Relaxed structures from a DFT study of As on Si's site next to S on C's site in SiC (P63mc)

They can include metastable forms and reference structures, such as a clean host or a free molecule. Learned potentials proposed many of the starting structures, and made any amorphous part.

A periodic cell (AsC199SSi199, charge +2, net moment 1 μB), relaxed in DD-r2SCAN (15.1% exact exchange):
400
Lattice="15.3472 0 0 -7.6736 13.291 0 0 0 20.0951" pbc="T T T"
Si 7.673 7.975 -0.002
C 6.139 0 1.882
C 9.208 0 1.882
C 1.537 2.657 1.876
C 4.609 2.66 1.876
C 7.673 2.659 1.882
C 10.738 2.66 1.876
C 13.809 2.657 1.876
C 0 5.32 1.876
C 3.074 5.319 1.875
C 6.14 5.318 1.882
C 9.207 5.318 1.882
C 12.273 5.319 1.875
C -4.606 7.975 1.882
C -1.539 7.978 1.876
C 1.538 7.978 1.876
C 4.605 7.975 1.882
C 7.673 7.975 1.883
C -6.139 10.632 1.882
C -3.07 10.633 1.882
C 0 10.634 1.882
C 3.07 10.633 1.882
C 6.139 10.632 1.882
C -4.603 13.286 1.876
C 4.603 13.286 1.876
C 7.673 13.286 1.875
Si 0 1.764 2.486
Si 3.081 1.766 2.487
Si 6.141 1.772 2.505
Si 9.206 1.772 2.505
Si 12.266 1.766 2.487
Si -1.542 4.435 2.486
Si 1.542 4.435 2.486
Si 4.606 4.431 2.503
Si 7.673 4.431 2.508
Si 10.74 4.431 2.503
Si -3.071 7.091 2.503
Si 0 7.102 2.487
Si 3.071 7.091 2.503
Si 6.139 7.089 2.509
Si 9.207 7.089 2.509
Si -4.605 9.747 2.508
Si -1.536 9.749 2.505
Si 1.535 9.749 2.505
Si 4.604 9.747 2.508
Si 7.673 9.746 2.508
Si -6.138 12.403 2.503
Si -3.068 12.404 2.505
Si 0 12.405 2.507
Si 3.067 12.404 2.505
Si 6.138 12.403 2.503
C 0 1.759 4.38
C 3.09 1.76 4.373
C 6.142 1.771 4.398
C 9.205 1.771 4.398
C 12.257 1.76 4.373
C -1.546 4.437 4.38
C 1.546 4.437 4.38
C 4.606 4.43 4.4
C 7.673 4.431 4.401
C 10.741 4.43 4.4
C -3.07 7.091 4.4
C 0 7.113 4.373
C 3.07 7.091 4.4
C 6.139 7.089 4.401
C 9.208 7.089 4.401
C -4.604 9.747 4.401
C 4.604 9.747 4.401
C 7.673 9.747 4.401
C -1.536 9.75 4.398
C 1.535 9.75 4.398
C -6.138 12.404 4.4
C -3.067 12.403 4.398
C 0 12.405 4.399
C 3.067 12.403 4.398
C 6.137 12.404 4.4
Si 1.558 2.645 4.937
Si 13.788 2.645 4.937
Si 0 5.344 4.937
Si 6.14 -0.001 5.016
Si 9.206 -0.001 5.016
Si 4.612 2.657 5.009
Si 7.673 2.658 5.016
Si 10.734 2.657 5.009
Si 3.076 5.321 5.009
Si 6.141 5.318 5.018
Si 9.206 5.318 5.018
Si 12.271 5.321 5.009
Si -4.607 7.976 5.018
Si -1.538 7.983 5.009
Si 1.537 7.983 5.009
Si 4.606 7.976 5.018
Si 7.673 7.975 5.019
Si -6.139 10.63 5.018
Si -3.069 10.633 5.016
Si 0 10.635 5.016
Si 3.069 10.633 5.016
Si 6.138 10.63 5.018
Si -4.599 13.285 5.009
Si 4.598 13.285 5.009
Si 7.673 13.283 5.009
C 0 0.003 6.911
C 6.141 -0.001 6.904
C 9.206 -0.001 6.904
C 1.628 2.604 6.852
C 13.718 2.604 6.852
C 4.613 2.654 6.902
C 7.673 2.656 6.904
C 10.733 2.654 6.902
As 0 3.545 6.947
C -3.067 5.315 6.911
C 3.067 5.315 6.911
C 6.139 5.316 6.907
C 9.208 5.316 6.907
C 0 5.425 6.852
C -4.604 7.975 6.907
C -1.536 7.985 6.902
C 1.535 7.985 6.902
C 4.604 7.975 6.907
C 7.673 7.975 6.906
C -6.139 10.633 6.907
C -3.068 10.634 6.904
C 0 10.635 6.904
C 3.067 10.634 6.904
C 6.138 10.633 6.907
C -4.596 13.285 6.902
C 4.596 13.285 6.902
Si 1.55 0.848 7.533
Si 13.797 0.848 7.533
Si 4.612 0.882 7.532
Si 7.673 0.885 7.533
Si 10.735 0.882 7.532
Si 6.148 3.545 7.531
Si 9.199 3.545 7.531
Si 3.11 3.55 7.533
Si 12.237 3.55 7.533
Si -1.56 6.235 7.533
Si 1.56 6.235 7.533
Si 4.612 6.208 7.535
Si 7.673 6.205 7.534
Si 10.734 6.208 7.535
Si -3.075 8.869 7.531
Si 0 8.871 7.532
Si 3.074 8.869 7.531
Si 6.141 8.86 7.534
Si 9.206 8.86 7.534
Si -4.6 11.511 7.531
Si -1.534 11.52 7.533
Si 1.533 11.52 7.533
Si 4.6 11.511 7.531
Si 7.673 11.509 7.535
C 1.55 0.858 9.431
C 4.609 0.884 9.427
C 7.673 0.886 9.425
C 10.738 0.884 9.427
C 13.797 0.858 9.431
S 0 3.545 9.43
C 3.102 3.545 9.431
C 6.149 3.547 9.423
C 9.197 3.547 9.423
C 12.245 3.545 9.431
C -1.552 6.231 9.431
C 1.552 6.231 9.431
C 4.605 6.203 9.427
C 7.673 6.204 9.425
C 10.741 6.204 9.427
C -3.077 8.869 9.423
C 0 8.867 9.427
C 3.077 8.869 9.423
C 6.14 8.86 9.425
C 9.207 8.86 9.425
C -4.601 11.509 9.423
C -1.535 11.519 9.425
C 1.534 11.519 9.425
C 4.601 11.509 9.423
C 7.673 11.518 9.427
Si 7.673 7.975 10.049
Si 4.648 2.65 10.057
Si 7.673 2.655 10.051
Si 10.699 2.65 10.057
Si 3.086 5.326 10.066
Si 6.144 5.319 10.051
Si 9.202 5.319 10.051
Si 12.261 5.326 10.066
Si -1.55 8.017 10.057
Si 1.549 8.017 10.057
Si 4.609 7.979 10.051
Si 10.738 7.979 10.051
Si -3.067 10.635 10.051
Si 0 10.642 10.051
Si 3.067 10.635 10.051
Si 6.138 10.627 10.051
Si 9.209 10.627 10.051
Si -4.575 13.257 10.057
Si -1.528 13.287 10.051
Si 1.527 13.287 10.051
Si 4.575 13.257 10.057
Si 7.673 13.272 10.066
Si 1.755 2.531 10.151
Si 13.591 2.531 10.151
Si 0 5.572 10.151
C 6.14 -0.001 11.934
C 9.207 -0.001 11.934
C 4.61 2.656 11.937
C 7.673 2.658 11.932
C 10.736 2.656 11.937
C 3.072 5.319 11.937
C 6.14 5.317 11.932
C 9.207 5.317 11.932
C 12.274 5.319 11.937
C -4.605 7.976 11.932
C -1.536 7.982 11.937
C 1.536 7.982 11.937
C 4.604 7.976 11.932
C 7.673 7.975 11.931
C -6.139 10.632 11.932
C -3.07 10.633 11.932
C 0 10.635 11.934
C 3.069 10.633 11.932
C 6.138 10.632 11.932
C -4.599 13.287 11.937
C 4.599 13.287 11.937
C 7.673 13.288 11.937
C 1.554 2.647 11.97
C 13.792 2.647 11.97
C 0 5.339 11.97
Si 0 1.754 12.58
Si 3.099 1.755 12.6
Si 6.147 1.769 12.57
Si 9.2 1.769 12.57
Si 12.247 1.755 12.6
Si -1.551 4.44 12.58
Si 1.55 4.44 12.58
Si 4.613 4.431 12.57
Si 7.673 4.43 12.565
Si 10.734 4.431 12.57
Si -3.074 7.097 12.57
Si 0 7.124 12.6
Si 3.074 7.097 12.57
Si 6.14 7.09 12.564
Si 9.206 7.09 12.564
Si -4.604 9.747 12.565
Si 4.604 9.747 12.565
Si 7.673 9.745 12.564
Si -1.536 9.756 12.57
Si 1.535 9.756 12.57
Si -6.135 12.397 12.57
Si -3.062 12.4 12.57
Si 0 12.405 12.567
Si 3.062 12.4 12.57
Si 6.134 12.397 12.57
C 0 1.772 14.455
C 3.076 1.769 14.469
C 6.14 1.772 14.454
C 9.206 1.772 14.454
C 12.271 1.769 14.469
C -1.535 4.431 14.455
C 1.535 4.431 14.455
C 4.605 4.43 14.453
C 7.673 4.43 14.451
C 10.742 4.43 14.453
C -3.069 7.09 14.453
C 0 7.097 14.469
C 3.069 7.09 14.453
C 6.139 7.089 14.45
C 9.208 7.089 14.45
C -4.604 9.747 14.451
C -1.535 9.749 14.454
C 1.535 9.749 14.454
C 4.604 9.747 14.451
C 7.673 9.747 14.45
C -6.138 12.405 14.453
C -3.068 12.404 14.454
C 0 12.405 14.453
C 3.068 12.404 14.454
C 6.138 12.405 14.453
Si 6.14 -0.001 15.078
Si 9.206 -0.001 15.078
Si 1.537 2.657 15.082
Si 4.611 2.659 15.083
Si 7.673 2.659 15.077
Si 10.735 2.659 15.083
Si 13.81 2.657 15.082
Si 0 5.319 15.082
Si 3.073 5.319 15.078
Si 6.141 5.318 15.075
Si 9.206 5.318 15.075
Si 12.273 5.319 15.078
Si -1.539 7.981 15.083
Si 1.539 7.981 15.083
Si 4.606 7.976 15.075
Si 7.673 7.975 15.074
Si 10.74 7.976 15.075
Si -3.07 10.633 15.077
Si 0 10.635 15.078
Si 3.07 10.633 15.077
Si 6.139 10.63 15.075
Si 9.208 10.63 15.075
Si -4.601 13.285 15.083
Si 4.601 13.285 15.083
Si 7.673 13.286 15.078
C 0 -0.001 16.956
C 6.139 0 16.957
C 9.208 0 16.957
C -1.535 2.658 16.957
C 1.535 2.658 16.957
C 4.606 2.659 16.96
C 7.673 2.659 16.957
C 10.741 2.659 16.96
C -3.07 5.317 16.956
C 0 5.317 16.957
C 3.07 5.317 16.956
C 6.139 5.317 16.955
C 9.207 5.317 16.955
C -4.605 7.975 16.955
C -1.536 7.977 16.96
C 1.536 7.977 16.96
C 4.605 7.975 16.955
C 7.673 7.975 16.955
C -6.139 10.632 16.955
C -3.07 10.633 16.957
C 0 10.634 16.957
C 3.069 10.633 16.957
C 6.139 10.632 16.955
C -4.604 13.289 16.96
C 4.603 13.289 16.96
Si 1.535 0.884 17.585
Si 4.606 0.885 17.586
Si 7.673 0.887 17.586
Si 10.741 0.885 17.586
Si 13.812 0.884 17.585
Si 0 3.545 17.585
Si 3.071 3.545 17.585
Si 6.141 3.546 17.586
Si 9.206 3.546 17.586
Si 12.275 3.545 17.585
Si -1.536 6.204 17.584
Si 1.536 6.204 17.584
Si 4.606 6.204 17.584
Si 7.673 6.204 17.585
Si 10.74 6.204 17.584
Si -3.072 8.862 17.586
Si 0 8.863 17.586
Si 3.072 8.862 17.586
Si 6.14 8.86 17.585
Si 9.207 8.86 17.585
Si -4.605 11.516 17.586
Si -1.535 11.519 17.586
Si 1.535 11.519 17.586
Si 4.604 11.516 17.586
Si 7.673 11.516 17.584
C 1.535 0.885 19.471
C 4.604 0.886 19.473
C 7.673 0.887 19.474
C 10.742 0.886 19.473
C 13.812 0.885 19.471
C 0 3.545 19.471
C 3.07 3.545 19.471
C 6.14 3.546 19.472
C 9.206 3.546 19.472
C 12.276 3.545 19.471
C -1.536 6.204 19.471
C 1.536 6.204 19.471
C 4.606 6.204 19.471
C 7.673 6.204 19.473
C 10.741 6.204 19.471
C -3.072 8.862 19.472
C 0 8.862 19.473
C 3.071 8.862 19.472
C 6.139 8.861 19.473
C 9.207 8.861 19.473
C -4.605 11.517 19.472
C -1.535 11.519 19.474
C 1.535 11.519 19.474
C 4.604 11.517 19.472
C 7.673 11.517 19.471
Si 6.139 0 20.092
Si 9.207 0 20.092
Si 1.536 2.658 20.085
Si 4.607 2.659 20.088
Si 7.673 2.659 20.092
Si 10.74 2.659 20.088
Si 13.811 2.658 20.085
Si 0 5.318 20.085
Si 3.072 5.319 20.086
Si 6.14 5.318 20.092
Si 9.207 5.318 20.092
Si 12.274 5.319 20.086
Si -4.606 7.975 20.092
Si -1.537 7.977 20.088
Si 1.537 7.977 20.088
Si 4.605 7.975 20.092
Si -6.139 10.632 20.092
Si -3.07 10.633 20.092
Si 0 10.634 20.092
Si 3.07 10.633 20.092
Si 6.139 10.632 20.092
Si -4.604 13.288 20.088
Si 4.603 13.288 20.088
Si 7.673 13.288 20.086

A periodic cell (AsC199SSi199, charge +1), relaxed in DD-r2SCAN (15.1% exact exchange):
400
Lattice="15.3472 0 0 -7.6736 13.291 0 0 0 20.0951" pbc="T T T"
Si 6.139 0 -0.001
Si 9.208 0 -0.001
Si 7.673 2.66 -0.001
Si 7.673 7.975 -0.001
Si -3.071 10.633 -0.001
Si -0.001 10.633 -0.001
Si 3.07 10.633 -0.001
C 6.139 0 1.882
C 9.207 0 1.882
C 1.537 2.657 1.872
C 4.608 2.66 1.874
C 7.673 2.659 1.882
C 10.738 2.66 1.874
C 13.809 2.657 1.872
C -0.001 5.321 1.872
C 3.077 5.322 1.866
C 6.14 5.318 1.882
C 9.206 5.318 1.882
C 12.269 5.322 1.866
C -1.539 7.978 1.874
C 1.538 7.978 1.874
C 4.605 7.976 1.882
C 7.673 7.975 1.883
C 10.741 7.976 1.882
C -3.071 10.633 1.882
C -0.001 10.634 1.882
C 3.07 10.633 1.882
C 6.139 10.631 1.882
C 9.208 10.631 1.882
C -4.604 13.287 1.874
C 4.603 13.287 1.874
C 7.673 13.282 1.866
Si -0.001 1.76 2.485
Si 3.078 1.767 2.493
Si 6.139 1.773 2.507
Si 9.207 1.773 2.507
Si 12.268 1.767 2.493
Si -1.546 4.437 2.485
Si 1.545 4.437 2.485
Si 4.605 4.432 2.504
Si 7.673 4.431 2.509
Si 10.741 4.432 2.504
Si -3.072 7.09 2.504
Si -0.001 7.099 2.493
Si 3.07 7.09 2.504
Si 6.139 7.089 2.51
Si 9.207 7.089 2.51
Si -4.605 9.747 2.509
Si -1.536 9.748 2.507
Si 1.535 9.748 2.507
Si 4.604 9.747 2.509
Si 7.673 9.747 2.51
Si -6.14 12.404 2.504
Si -3.07 12.404 2.507
Si -0.001 12.405 2.509
Si 3.068 12.404 2.507
Si 6.138 12.404 2.504
C -0.001 1.74 4.36
C 3.085 1.763 4.372
C 6.141 1.772 4.399
C 9.205 1.772 4.399
C 12.261 1.763 4.372
C -1.564 4.447 4.36
C 1.563 4.447 4.36
C 4.608 4.431 4.399
C 7.673 4.431 4.401
C 10.738 4.431 4.399
C -3.072 7.092 4.399
C -0.001 7.108 4.372
C 3.071 7.092 4.399
C 6.139 7.089 4.402
C 9.207 7.089 4.402
C -4.605 9.747 4.401
C -1.536 9.75 4.399
C 1.535 9.75 4.399
C 4.604 9.747 4.401
C 7.673 9.747 4.402
C -6.137 12.402 4.399
C -3.068 12.403 4.399
C -0.001 12.405 4.4
C 3.067 12.403 4.399
C 6.136 12.402 4.399
Si 3.072 0.001 5.01
Si 6.139 0 5.017
Si 9.207 0 5.017
Si 12.274 0.001 5.01
Si 1.538 2.656 4.954
Si 4.605 2.656 5.01
Si 7.673 2.658 5.017
Si 10.741 2.656 5.01
Si 13.808 2.656 4.954
Si -0.001 5.322 4.954
Si 3.074 5.32 5.008
Si 6.14 5.317 5.019
Si 9.206 5.317 5.019
Si 12.272 5.32 5.008
Si -4.605 7.976 5.019
Si -1.534 7.978 5.01
Si 1.532 7.978 5.01
Si 4.604 7.976 5.019
Si 7.673 7.975 5.019
Si -6.139 10.632 5.019
Si -3.07 10.633 5.017
Si -0.001 10.634 5.017
Si 3.068 10.633 5.017
Si 6.137 10.632 5.019
Si 7.673 13.285 5.008
As 0 3.545 6.725
C -0.001 0.005 6.912
C 6.14 -0.001 6.905
C 9.206 -0.001 6.905
C 1.646 2.594 6.871
C 13.7 2.594 6.871
C 4.616 2.656 6.904
C 7.673 2.657 6.904
C 10.73 2.656 6.904
C -3.066 5.315 6.912
C 3.065 5.315 6.912
C 6.138 5.317 6.907
C 9.208 5.317 6.907
C -0.001 5.446 6.871
C -4.605 7.975 6.907
C -1.539 7.987 6.904
C 1.538 7.987 6.904
C 4.604 7.975 6.907
C 7.673 7.975 6.907
C -6.14 10.633 6.907
C -3.069 10.634 6.904
C -0.001 10.635 6.905
C 3.068 10.634 6.904
C 6.138 10.633 6.907
C -4.596 13.282 6.904
C 4.595 13.282 6.904
Si 1.55 0.86 7.536
Si 4.609 0.884 7.531
Si 7.673 0.886 7.532
Si 10.737 0.884 7.531
Si 13.796 0.86 7.536
Si 3.1 3.544 7.536
Si 6.146 3.544 7.529
Si 9.2 3.544 7.529
Si 12.246 3.544 7.536
Si -1.55 6.23 7.536
Si 1.549 6.23 7.536
Si 4.607 6.205 7.534
Si 7.673 6.204 7.533
Si 10.739 6.205 7.534
Si -3.073 8.868 7.529
Si -0.001 8.867 7.531
Si 3.072 8.868 7.529
Si 6.14 8.86 7.533
Si 9.206 8.86 7.533
Si -4.6 11.513 7.529
Si -1.534 11.52 7.532
Si 1.533 11.52 7.532
Si 4.599 11.513 7.529
Si 7.673 11.515 7.534
C 1.549 0.857 9.438
C 4.608 0.884 9.428
C 7.673 0.886 9.425
C 10.738 0.884 9.428
C 13.797 0.857 9.438
S -0.001 3.545 9.397
C 3.102 3.547 9.438
C 6.149 3.547 9.424
C 9.197 3.547 9.424
C 12.244 3.547 9.438
C -1.554 6.231 9.438
C 1.553 6.231 9.438
C 4.605 6.204 9.428
C 7.673 6.204 9.425
C 10.741 6.204 9.428
C -3.077 8.869 9.424
C -0.001 8.866 9.428
C 3.076 8.869 9.424
C 6.14 8.86 9.425
C 9.206 8.86 9.425
C -4.601 11.509 9.424
C -1.535 11.519 9.425
C 1.534 11.519 9.425
C 4.6 11.509 9.424
C 7.673 11.517 9.428
Si 7.673 2.656 10.049
Si 6.143 5.319 10.049
Si 9.203 5.319 10.049
Si 4.607 7.978 10.049
Si 7.673 7.975 10.048
Si 10.739 7.978 10.049
Si -3.068 10.634 10.049
Si -0.001 10.64 10.049
Si 3.067 10.634 10.049
Si 6.138 10.628 10.049
Si 9.208 10.628 10.049
Si -1.529 13.288 10.049
Si 1.528 13.288 10.049
Si 1.733 2.544 10.145
Si 13.613 2.544 10.145
Si 4.642 2.652 10.056
Si 10.704 2.652 10.056
Si 3.084 5.325 10.066
Si 12.262 5.325 10.066
Si -0.001 5.547 10.145
Si -1.549 8.012 10.056
Si 1.548 8.012 10.056
Si -4.58 13.261 10.056
Si 4.579 13.261 10.056
Si 7.673 13.274 10.066
C 6.14 0 11.934
C 9.206 0 11.934
C 4.611 2.656 11.939
C 7.673 2.658 11.933
C 10.735 2.656 11.939
C 3.073 5.319 11.94
C 6.139 5.317 11.932
C 9.207 5.317 11.932
C 12.273 5.319 11.94
C -4.605 7.976 11.932
C -1.536 7.983 11.939
C 1.535 7.983 11.939
C 4.604 7.976 11.932
C 7.673 7.975 11.931
C -6.139 10.632 11.932
C -3.07 10.634 11.933
C -0.001 10.635 11.934
C 3.068 10.634 11.933
C 6.138 10.632 11.932
C -4.599 13.287 11.939
C 4.598 13.287 11.939
C 7.673 13.287 11.94
C 1.555 2.647 11.973
C 13.791 2.647 11.973
C -0.001 5.341 11.973
Si -0.001 1.757 12.579
Si 3.097 1.757 12.598
Si 6.146 1.769 12.568
Si 9.2 1.769 12.568
Si 12.249 1.757 12.598
Si -1.549 4.439 12.579
Si 1.548 4.439 12.579
Si 4.612 4.43 12.569
Si 7.673 4.43 12.563
Si 10.734 4.43 12.569
Si -3.074 7.096 12.569
Si -0.001 7.121 12.598
Si 3.073 7.096 12.569
Si 6.14 7.09 12.562
Si 9.206 7.09 12.562
Si -4.604 9.747 12.563
Si 4.603 9.747 12.563
Si 7.673 9.746 12.562
Si -1.536 9.755 12.568
Si 1.535 9.755 12.568
Si -6.135 12.399 12.569
Si -3.063 12.401 12.568
Si -0.001 12.405 12.565
Si 3.062 12.401 12.568
Si 6.134 12.399 12.569
C 6.138 7.089 14.45
C 9.208 7.089 14.45
C 7.673 9.747 14.45
C -0.001 1.772 14.456
C 3.076 1.768 14.469
C 6.14 1.771 14.454
C 9.206 1.771 14.454
C 12.27 1.768 14.469
C -1.536 4.431 14.456
C 1.535 4.431 14.456
C 4.605 4.43 14.454
C 7.673 4.43 14.45
C 10.741 4.43 14.454
C -3.07 7.09 14.454
C -0.001 7.097 14.469
C 3.069 7.09 14.454
C -4.604 9.748 14.45
C -1.535 9.75 14.454
C 1.534 9.75 14.454
C 4.603 9.748 14.45
C -6.138 12.405 14.454
C -3.068 12.404 14.454
C -0.001 12.405 14.452
C 3.067 12.404 14.454
C 6.137 12.405 14.454
Si 6.14 -0.001 15.077
Si 9.206 -0.001 15.077
Si 1.537 2.657 15.081
Si 4.611 2.659 15.082
Si 7.673 2.659 15.076
Si 10.735 2.659 15.082
Si 13.809 2.657 15.081
Si -0.001 5.32 15.081
Si 3.073 5.319 15.077
Si 6.14 5.318 15.074
Si 9.206 5.318 15.074
Si 12.273 5.319 15.077
Si -4.607 7.976 15.074
Si -1.539 7.981 15.082
Si 1.538 7.981 15.082
Si 4.606 7.976 15.074
Si 7.673 7.975 15.073
Si -6.139 10.631 15.074
Si -3.07 10.633 15.076
Si -0.001 10.635 15.077
Si 3.069 10.633 15.076
Si 6.138 10.631 15.074
Si -4.601 13.285 15.082
Si 4.6 13.285 15.082
Si 7.673 13.287 15.077
C -0.001 -0.001 16.955
C 6.139 0 16.957
C 9.207 0 16.957
C -1.536 2.658 16.956
C 1.535 2.658 16.956
C 4.606 2.659 16.959
C 7.673 2.659 16.956
C 10.74 2.659 16.959
C -3.071 5.318 16.955
C -0.001 5.317 16.956
C 3.07 5.318 16.955
C 6.139 5.317 16.954
C 9.207 5.317 16.954
C -4.606 7.976 16.954
C -1.537 7.977 16.959
C 1.536 7.977 16.959
C 4.605 7.976 16.954
C 7.673 7.975 16.954
C -6.139 10.632 16.954
C -3.07 10.633 16.956
C -0.001 10.634 16.957
C 3.069 10.633 16.956
C 6.138 10.632 16.954
C -4.604 13.289 16.959
C 4.603 13.289 16.959
Si 1.535 0.885 17.584
Si 4.605 0.886 17.587
Si 7.673 0.887 17.586
Si 10.741 0.886 17.587
Si 13.811 0.885 17.584
Si -0.001 3.545 17.585
Si 3.071 3.545 17.584
Si 6.14 3.546 17.586
Si 9.206 3.546 17.586
Si 12.275 3.545 17.584
Si -1.537 6.204 17.584
Si 1.535 6.204 17.584
Si 4.606 6.205 17.583
Si 7.673 6.204 17.584
Si 10.74 6.205 17.583
Si -3.072 8.862 17.586
Si -0.001 8.863 17.587
Si 3.071 8.862 17.586
Si 6.139 8.861 17.584
Si 9.207 8.861 17.584
Si -4.605 11.517 17.586
Si -1.536 11.519 17.586
Si 1.534 11.519 17.586
Si 4.604 11.517 17.586
Si 7.673 11.516 17.583
C 1.534 0.885 19.469
C 4.604 0.886 19.473
C 7.673 0.887 19.474
C 10.742 0.886 19.473
C 13.812 0.885 19.469
C -0.001 3.545 19.469
C 3.071 3.545 19.469
C 6.14 3.546 19.472
C 9.206 3.546 19.472
C 12.276 3.545 19.469
C -1.537 6.204 19.469
C 1.536 6.204 19.469
C 4.607 6.205 19.468
C 7.673 6.204 19.472
C 10.739 6.205 19.468
C -3.072 8.862 19.472
C -0.001 8.862 19.473
C 3.071 8.862 19.472
C 6.139 8.861 19.472
C 9.207 8.861 19.472
C -4.605 11.517 19.472
C -1.536 11.519 19.474
C 1.535 11.519 19.474
C 4.604 11.517 19.472
C 7.673 11.515 19.468
Si 1.536 2.658 20.087
Si 4.606 2.66 20.089
Si 10.74 2.66 20.089
Si 13.811 2.658 20.087
Si -0.001 5.318 20.087
Si 3.074 5.32 20.084
Si 6.139 5.318 20.093
Si 9.207 5.318 20.093
Si 12.272 5.32 20.084
Si -1.538 7.977 20.089
Si 1.537 7.977 20.089
Si 4.605 7.975 20.093
Si 10.741 7.975 20.093
Si 6.139 10.632 20.093
Si 9.207 10.632 20.093
Si -4.605 13.289 20.089
Si 4.603 13.289 20.089
Si 7.673 13.286 20.084
